DFT results

- gas-phase electron-impact dissociative ionization MoH(CO)2 + e⁻ → CO⁺ + MoH(CO) + 2e⁻: CCSD(T)//ωB97X-D3(BJ) (remark: not checked against measurements; some of this molecule's thresholds have a large triples correction) thermochemical threshold energy at 0 K 15.70 eV